{"formula": "AsNb2P2Ta", "sg": "Imm2, No. 44", "xc": "PET-OMAD-S (machine-learned potential)", "B0 [GPa]": 178}
{"formula": "CoCN2", "sg": "P63/mmc", "case": "-2% biaxial strain in the (0001) plane", "xc": "rMS-RPBEl", "density of states within about 0.2 eV of the Fermi energy [states/eV per atom]": 0.339, "E_strain [meV atom⁻¹]": 5.617, "mean in-plane stress σ∥ (positive = tensile) [GPa]": -4.580}
{"formula": "RbRhTe2", "sg": "R3m, No. 160", "xc": "HSE06", "calculated bandgap [eV]": 1.06}
{"formula": "AgMg2Pt", "sg": "Cmmm, No. 65", "xc": "r2SCAN", "remark": "doubtful", "density of states within about 0.2 eV of the Fermi energy [states/eV per atom]": 0.291, "Fermi-surface average of vF [10⁵ m/s]": 9.671}
{"formula": "ordered In2S2.5Te0.5", "sg": "C2/m, No. 12", "xc": "PET-OMAD-S (machine-learned potential)", "ΔHf [eV/atom]": -0.39}
{"formula": "ilmenite-type zinc metasilicate", "xc": "GW (G₀W₀@HSE06)", "calculated bandgap [eV]": 7.03}
{"formula": "LaLuO3", "sg": "P3m1", "case": "at 3 GPa", "xc": "PET-OMat-S (machine-learned potential)", "frequency of the lowest Γ-point optical mode (negative values denote imaginary frequencies) [cm^-1]": 97.47, "average lattice thermal conductivity at 300 K [W/mK]": 4.737, "in-plane (⊥ c) lattice thermal conductivity at 300 K [W/mK]": 4.517, "lattice thermal conductivity in the c direction at 300 K [W/mK]": 5.177, "isotropic average of the lattice thermal conductivity tensor at 300 K in the absence of isotopic disorder [W/mK]": 4.738}
{"formula": "In2LaNi4Sc", "sg": "P-6m2, No. 187", "case": "constrained to the LaYNi4In2 lattice", "xc": "PBEsol", "ρph(300 K) in the ab plane [μΩ·cm]": 21.83, "phonon contribution to the c-axis resistivity at 300 K [μΩ·cm]": 57.33, "λe-ph": 0.383, "mean free path le of conduction electrons at 300 K [nm]": 5.280}